elpasolite Cs2LiYCl6 (#225), at 1.5 GPa; GGA-PBE (remark: without LO-TO splitting); highest zone-center phonon frequency 285 cm⁻¹